crystal, space group, case, method, remark, result
BaRh2GeP, I4mm, -, GGA-PBEsol, -, atomic volume 20.1 Å3/atom
Sr2AgPdNi7Au, "P-6m2, #187", -, r²SCAN, -, E_f -0.05 eV atom⁻¹
ZrTi2Al5, "I4/mmm, #139", "point defect Ge_Al (next to 8 Al and 4 Zr), site fraction 1/25", r²SCAN, -, density of electronic states g(E) within roughly 0.4 eV on either side of the Fermi level 0.478 states/eV per atom
Ga4SiGeTe2, I-4, -, vdW-DF-C09, -, atomic volume 26.6 Å3/atom
Pt4AuSn, P21/m, -, MS0, -, density of electronic states g(E) within roughly 0.4 eV on either side of the Fermi level 0.558 states/eV per atom
CaMg3Cu3, "P6_3/m, #176", "(0001) surface plane, 4.2 Å thick layer", r²SCAN+D3(BJ)-ATM, doubtful, density of electronic states g(E) within roughly 0.2 eV on either side of the Fermi level 0.440 states/eV per atom
CoSi4, I4/mmm, "Zn substituting for Co, 1 in 5", GGA-PBEsol, -, energy of substitution 3.88 eV
Ag2Cr3TaS8, P2/m, "neutral Cr vacancy (site 1 of 2), 28-atom cell", r²SCAN+rVV10, not the ground state, total spin magnetic moment of the cell 12 μB; highest spin moment of any atom 2.838 μB
LaMn4Se8, R-3m, -, PBEsol+DMFT, -, max. long-lived d moment (PM state) 3.140 μB; maximum equal-time d-shell moment 3.394 μB
double perovskite LiLa2RuO6, -, -, PBEsol+DMFT, not the ground state, max. long-lived d moment (PM state) 2.325 μB; maximum equal-time d-shell moment 2.646 μB
ZrSn2S4Se2, "C2/m, #12", "nanosheet, 1 ML", HSE06+D3, -, calculated minimum direct band gap 1.950 eV
Na6CrFeSi2C2O14, "Pm, #6", -, HSE, not the ground state, highest spin moment of any atom 3.942 μB
MgHgO2, "C2/c, #15", "(001) surface plane, 10.7 Å thick layer", r²SCAN, -, calculated minimum direct band gap 2.740 eV
Cu2InAlTe4, "I-42m, #121", -, LDA, -, E_f -0.26 eV atom⁻¹
CoPd2Ni2, "I4/mmm, #139", "point defect Ni_Co^×, simulation box of 25 atoms", r²SCAN, -, density of electronic states g(E) within roughly 0.4 eV on either side of the Fermi level 1.016 states/eV per atom; spin polarisation of the electronic states near the Fermi level -70.55 %; total spin magnetic moment of the cell 20.29 μB; highest spin moment of any atom 2.185 μB
TiMnSb, "P6_3/mmc, #194", -, GGA-PBEsol, doubtful, magnetic moment 0.62 μB/atom